- LiScZrCoCu2Al3 (Pm): r2SCAN (remark: doubtful: the cell and its end members may not have kept one structure) enthalpy of mixing ΔH_mix from the Amm2 end members Sc2ZrCoCu2Al3 and Li2ZrCoCu2Al3 25.20 meV per atom